GaAlO3 (space group R32), +1.5% shear strain between [11-20] and [1-100] by GGA-PBEsol (remark: doubtful) → hole mass (harmonic mean over directions) 1.711 m_e
NaScBi2Sb2 (space group Amm2) by r²SCAN (remark: doubtful) → density of states at the Fermi level 0.428 states/eV per atom
TiMo3N4 (space group P2/m), +1.6% biaxial strain in the (001) plane, other dimensions held by r²SCAN → mean distance to the nearest neighbour 2.170 Å, shortest distance from Mo to its first shell of neighbours 2.172 Å, longest distance from Mo to its first shell of neighbours 2.216 Å
cubic CsO4Cl, -0.5% uniaxial strain along [110] by GGA-PBE (remark: without LO-TO splitting) → top optical phonon 1014 cm⁻¹
RbFeNb2O7 (space group Pmc21) by PBE+U → net moment 0.00 μB per atom
K5AgSe3 (space group P-62m), +1.5% biaxial strain in the (0001) plane by HSE06@PBE → theoretical smallest direct gap 1.928 eV
cubic dititanium carbide by PET-OMat-S (machine-learned potential) → shear modulus (Hill average) 65.14 GPa, Young's modulus (Hill average) 168.8 GPa, elastic constant C11 173.6 GPa, elastic constant C12 119.4 GPa, elastic constant C44 115.6 GPa
ZrTiSi4 (space group Amm2), +1.2% biaxial strain in the (001) plane by r²SCAN → density of states within about 0.2 eV of the Fermi level 0.221 states/eV per atom
Li6O2ClBr (space group P4/mmm) by GW (G0W0@PBE) → theoretical smallest direct gap 6.683 eV
GaInN2 (space group R-3m) by GGA-PBEsol → volume 11.0 Å³ per atom
Al2GaN3 (space group Pm) by GGA-PBEsol → density 4.258 g/cm³, mean distance to the nearest neighbour 1.901 Å, lattice constant a 5.405 Å, lattice constant b 3.126 Å, lattice constant c 7.650 Å, β of the conventional cell 90.13 °
AlB3N4 (space group Pmm2) by B3PW91 → theoretical smallest direct gap 4.707 eV